compound	system	theory	remark	total indium spin population [electrons]	total sulfur spin population [electrons]	total silicon spin population [electrons]
Si (silicon)	In-S pair (In_Si–S_Si), charge state 0, total spin 1/2, approximate point group C3v	DD-PBE0 on HSE06 geometries	probably depends on the cell's size	0.02	0.04	0.94